First-principles data

Calculations on a Zn atom (bonded to 4 O; 3.15 Å from the defect) at an O vacancy with one H 3.2 Å away (charge -1; as H on metal; the missing O was bonded to 1 In, 1 Ga and 1 Zn; the metals nearest to the vacant site are In at 1.7 Å, In at 2.0 Å, In at 2.3 Å, Zn at 2.3 Å and Zn at 3.7 Å) in amorphous In-Ga-Zn oxide (In:Ga:Zn = 5:1:6) with DFT (r2SCAN) (remark: such values missed their lab check; a learned potential made the glass; the structure isn't a minimum in HSE06; metals trap two of the electrons, and in HSE06 such forms are almost never as stable as charge +1) yield a ⁶⁷Zn NMR quadrupolar coupling parameter C_Q of 41.9 MHz and an asymmetry parameter of the nuclear quadrupole interaction of 0.53. With r2SCAN+rVV10, we obtain for the band of the Si-H stretch of SiH bonded to three Si (one mode per cell) at the reacting site after the step H2O(g) → OH* + H* (at the two atoms of one dimer (bare Si and bare Ge)) on Si(001)-(2×1) surface terminated with hydrogen except at the reaction site (computational cell 2.4 nm² in area) (remark: not checked against measurements; the product may have lower forms) an IR intensity per cell from the dynamic dipole normal to the surface of 22 km/mol. Calculations on vacancy-mediated magnesium diffusion in hexagonal AlTi2C in P63/mmc (Al-site substitutional–vacancy pair, vacancy also on the Al site) with PBEsol on r2SCAN geometries (remark: not checked against measurements; activation energies built on it missed their lab check) yield a migration energy in the (001) plane of 0.84 eV and a highest saddle-point energy for solute jumps, relative to the most stable solute–vacancy pair of 0.75 eV. Calculations on Ag at the Σ5 (310)[001] symmetric tilt grain boundary in fcc Ir (one solute atom per 0.94 nm²) with RPBE (remark: only its sign in r2SCAN was checked against measurements) yield a change in ideal work of separation per segregant atom, Rice-Wang thermodynamic model, segregant at its most favourable site on either fracture surface (negative if embrittling) of -1.27 eV. Calculations on a sulfur-for-oxygen substitution (S_O) in rutile SnO2 (net spin moment: 0 μB for charge +2, 1 μB for charge +1, metastable defect configuration for charge +2) with hybrid DFT (HSE06) (remark: one charge is never the lowest (negative U)) yield a (+2/+1) thermodynamic transition level above the valence band edge of 1.19 eV and a (+2/+1) thermodynamic transition level below the conduction band edge of 1.67 eV. Calculations on a Zn atom (bonded to 5 O; 3.26 Å from the defect) at an O vacancy with one H 2.1 Å away (charge -1; as H on metal; the missing O was bonded to 1 In, 1 Ga and 1 Zn; the metals nearest to the vacant site are Zn at 1.5 Å, Ga at 1.6 Å, In at 2.4 Å, Ga at 3.1 Å and Zn at 3.3 Å) in non-crystalline In–Ga–Zn oxide with [In]:[Ga]:[Zn] = 1:3:2 with DFT (r2SCAN) (remark: such values missed their lab check; a learned potential made the glass; the structure isn't a minimum in HSE06; metals trap two of the electrons, and in HSE06 such forms are almost never as stable as charge +1) yield a ⁶⁷Zn NMR quadrupolar coupling parameter C_Q of 18.2 MHz and an asymmetry parameter of the nuclear quadrupole interaction of 0.80. Calculations on a Si atom (bonded to 3 C at 2.13 to 2.18 Å and 3 Si at 2.49 to 2.56 Å; 1.2 Å from the defect's centre; 3.4 Å into the 4H-SiC from the interface at the Si face (0001) of 4H-SiC) at a C vacancy (charge -2; 3.8 Å into the 4H-SiC from the interface at the Si face (0001) of 4H-SiC) in a stack of SiO2/4H-SiC structure with polar interfaces with r2SCAN ΔSCF on HSE06 geometries (remark: atoms' shifts narrowly missed their lab check; one small model of the interface; the frozen core made Si's shifts 12% too large in test molecules) yield a Si 2p XPS chemical shift from the mean binding energy in the defect-free 4H-SiC interior of -1.37 eV. Calculations on an O atom (bonded to 4 In; 3.64 Å from the defect) at interstitial H (charge -1; as a hydroxyl; nearest metals In at 2.6 Å, In at 3.0 Å, In at 3.0 Å, In at 3.3 Å and In at 3.3 Å) in amorphous indium zinc oxide with an atomic In:Zn ratio of 5:1 with DFT (r2SCAN) (remark: not checked against measurements; a learned potential made the glass; the structure isn't a minimum in HSE06; it may ionize in a larger cell; metals trap two of the electrons, and in HSE06 such forms are almost never as stable as charge +1; includes a lasting rearrangement of the glass; without the cell's charged background, about 0.2 eV higher per unit of positive charge; with the core hole its sign may differ) yield an initial-state O 1s core-level shift (CLS) from the mean O binding energy in the defect-free film of 0.39 eV and an O 1s binding energy shift without final-state effects, relative to the same atom in the absence of the defect of 0.21 eV. With r2SCAN ΔSCF on r2SCAN+rVV10 geometries, we obtain for a surface Hf atom (bonded to 4 O and 2 F, and to N of the adsorbate; 1.1 Å below the adsorbate-free surface's top heavy atom) beside intact adsorbed NF3 on F-terminated monoclinic HfO2(001) (7.6 bridging F/nm²) (adsorbed at an areal density of 0.95/nm²) (remark: its lab check passed, but had no case like this; one of several forms of this termination; the surface is metastable, as it has a lower form; its calibration, in a metal, may not carry over; at best metastable, as a reacted form is lower; less sure for a transition metal in a compound) a Hf 4f7/2 binding energy (referenced to the vacuum level of the adsorbate-free surface, calibrated to one measured line) of 22.71 eV. With optB86b-vdW on r2SCAN geometries, we obtain for a vanadium-for-titanium substitution in orthorhombic TiSi2 in Fddd (remark: not checked against measurements) a solution energy of V relative to bulk V and bulk Ti of 0.35 eV. Calculations on (0001)-oriented wurtzite Zn0.67Mg0.33O between short-circuited carbon-terminated TaC(111) electrodes (single-domain film of 8 cation layers, zigzag-chain ordering of the minority cation, abrupt interfaces, rocksalt TaC coherently strained to the film) with HSE06 band edges on the r2SCAN+rVV10 line-up (remark: this method missed its lab check; a band edge is near the Fermi level in r2SCAN+rVV10, so carriers may spill into the film) yield an electron SBH at the interface on the tail side of the polarization vector of -0.40 eV, an electron injection barrier at the electrode to which the polarization points of 1.55 eV, a φBp at the interface where P points from the electrode into the film of 3.83 eV and a p-type Schottky barrier with polarisation pointing towards the interface of 1.87 eV. Calculations on interstitial O atom in the vicinity of the a-La2O3/a-SiO2 interface (defect bonded to 2 La and 1 Si at q = +2 and to 2 La and 1 Si at q = -2, located in amorphous La2O3 4.4 Å from interface 1) with DFT (r2SCAN) (remark: one site in one model; the defect moves or rebonds away from this site; its depth differs with its charge; the same calculation in HSE06 missed its lab check) yield a (+2/0) charge transition level above the VBM of amorphous La2O3 of 0.55 eV. Calculations on a C atom (in C2H5Zn; bonded to 3 H and C) of the adsorbed product of the step ZnEt2 → ZnEt* + Et* on bare Cu(100) (coverage 0.99 per nm²) with r2SCAN ΔSCF on r2SCAN+rVV10 geometries (remark: its lab check passed, but had no case like this; the product may have lower forms) yield an EB(C 1s) (EF = 0, calibrated to one experimental line) of 284.38 eV. With r2SCAN with semicore states, we obtain for an O atom (bonded to 2 Ga at 1.77 to 1.82 Å) in non-crystalline In–Ga–Zn oxide with [In]:[Ga]:[Zn] = 2:3:1 (non-defective cell, melt-quench realization 7) (remark: such values missed their lab check; a learned potential made the glass) an electric quadrupole coupling constant C_Q of the O-17 nucleus of 5.37 MHz. With transition-state theory on ωB97M-V//r2SCAN+rVV10 with a CCSD(T) cluster correction, we obtain for the etch step (*O)2SiF2 + HF(g) + NH3(g) → (*O)SiF3 + *OH + NH3(g) (HF breaking the Si-O back bond, with NH3 as the proton's relay; once the site has reacted with 1 HF) on amorphous SiO2 with 4.1 OH per nm² (at a site where one Si atom starts bonded to F at 1.57, F at 1.57, O at 1.61, O at 1.61 Å, 1.45 nm² cell) (remark: r2SCAN+rVV10 missed its lab check on barriers; one patch of a glass that a learned potential made; one site of one small amorphous model; the products lie above the transition state; the surface is metastable, as it has a lower form) a log10(k/s⁻¹) from the adsorbed state at 25 °C of 3.1, a log10(k/s⁻¹) from the adsorbed state at 250 °C of 7.3 and a log10(k/s⁻¹) from the adsorbed state at 600 °C of 9.6. Calculations on B on Ge's site next to Sb on Ge's site in diamond-cubic Ge in Fd-3m (at the measured lattice, charge 0, C3v symmetry, atom: the defect's B, with 3 Ge and 1 Sb as neighbours) with DFT (r2SCAN) yield an Einstein frequency along the stiffest axis (all other atoms fixed) of 531 cm⁻¹, an Einstein-oscillator wavenumber ν̃_E for one atom vibrating along its second-stiffest axis in an otherwise rigid lattice of 531 cm⁻¹ and an Einstein-oscillator wavenumber ν̃_E for one atom vibrating along its axis of smallest force constant in an otherwise rigid lattice of 484 cm⁻¹. Calculations on an In atom (neighbours O at 2.12, 2.17, 2.19, 2.20, 2.22 and 2.36 Å; nearest metal Zn at 3.02 Å) in amorphous In-Zn oxide (In:Zn = 1:1) (defect-free, quenched sample 6) with DFT (r2SCAN) (remark: not checked against measurements; a learned potential made the glass) yield an initial-state In 1s core-level shift (CLS) from the mean In binding energy in the defect-free film of -0.06 eV. With LAK on r2SCAN geometries, we obtain for tantalum-doped Ga2O3 in the α (R-3c) phase (Ta on 6.25% of Ga sites, 2.6×10²¹ Ta atoms per cm³) (periodic neutral impurities, r2SCAN lattice of the undoped host, spin-orbit coupling neglected) (remark: not checked against measurements; dopant states pin the Fermi level, so the carrier count is an estimate) a percentage contribution of tantalum to the conduction band minimum (CBM) of 1.2 % and a CB edge exchange splitting (minority spin minus majority spin) of 0.056 eV. With hybrid DFT (HSE06), we obtain for a tin-for-hafnium substitution (Sn_Hf) in zircon-type HfSiO4 (total magnetization (μB): 0 for q = 0, 1 for q = -1) (remark: one charge is never the lowest (negative U)) a configuration coordinate displacement ΔQ for the 0/-1 transition of 2.02 amu^½ Å and a maximum ionic displacement between the 0 and -1 charge states of 0.12 Å. Calculations on CH2CCHNCH2 on θ-CuAl2(101), Al/Cu termination with rev-vdW-DF2 yield a ΔZPE_ads of 0.04 eV, a net atoms-in-molecules (AIM) charge of the adsorbate of -2.44 e, a work function shift on adsorption at 1 adsorbate per 1.41 nm² of -0.27 eV and a highest-frequency harmonic mode of the adsorbate of 2985 cm⁻¹. Calculations on an In atom (bonded to 6 O; 3.57 Å from the defect) at an O vacancy holding one H (charge +1; as H on metal; the missing O was bonded to 2 In, 1 Ga and 1 Zn; nearest metals Ga at 1.7 Å, In at 2.2 Å, In at 2.3 Å, Zn at 2.7 Å and Ga at 3.2 Å) in amorphous In-Ga-Zn oxide (In:Ga:Zn = 3:1:1) with HSE06 on r2SCAN geometries (remark: such values missed their lab check, which had only other elements; a learned potential made the glass; includes a lasting rearrangement of the glass; the sign means little, as η is near 1) yield a ¹¹⁵In quadrupolar coupling constant C_Q of -304 MHz. With ωB97X-D3(BJ), we obtain for the gas-phase oxidative addition Rh(hfac)(CO)2 + H2 → RhH2(hfac)(CO)2 (hfac: hexafluoroacetylacetonate) a ΔS of reaction at 1 bar and 298 K of -115.0 J/(mol K). Calculations on a C atom (in a molecule with no bond to the surface; bonded to 3 H and O; 7.3 Å above the adsorbate-free surface's top heavy atom) of intact adsorbed Hf(OMe)4 on H/Ru(0001) (1 ML, fcc hollow) (adsorbed at an areal density of 0.99/nm²) with r2SCAN+rVV10 yield a bond distance R(C–H) of 1.09 Å and a bond distance R(C–O) of 1.39 Å. With PBEsol on HSE06 geometries, we obtain for Zn on Al's site next to a vacancy of N in wurtzite AlN in P63mc (charge +1, spin 1/2, about Cs symmetry, nucleus: Al with 4 N at 1.84 to 1.90 Å, 3.14 Å from the atom with the most spin) a ²⁷Al quadrupolar coupling constant of -3.70 MHz and an integrated spin magnetization in the atom's Voronoi volume of 0.004 electrons.